Simulation summary

| crystal | case | theory | remark | result |
|---|---|---|---|---|
| an isolated pair of neutral Ga and Mo atoms | lowest electronic state found, relative to the separate atoms | scalar-relativistic CCSD(T) | not checked against measurements | interaction energy ΔE_int at 1.6 Å 10.20 eV; interaction energy ΔE_int at 1.8 Å 3.755 eV; interaction energy ΔE_int at 2 Å 0.952 eV; interaction energy ΔE_int at 2.2 Å -0.343 eV; interaction energy ΔE_int at 2.4 Å -0.954 eV |
| pair of neutral Sc and Cr atoms in vacuum | lowest-lying state found, measured from the free-atom dissociation limit | scalar-relativistic r2SCAN | not checked against measurements | interaction energy ΔE_int at 0.2 Å 9545.6 eV; interaction energy ΔE_int at 0.25 Å 5955.1 eV; interaction energy ΔE_int at 0.3 Å 3860.8 eV; interaction energy ΔE_int at 0.35 Å 2584.8 eV; interaction energy ΔE_int at 0.4 Å 1797.0 eV; interaction energy ΔE_int at 0.45 Å 1297.5 eV |